Cs2CdSn (space group Cmcm)
functional: r2SCAN+rVV10
formation energy: -0.31 eV per atom

Sr4Ti4O11 (space group Amm2)
functional: DFT (r2SCAN)
bulk modulus: 163 GPa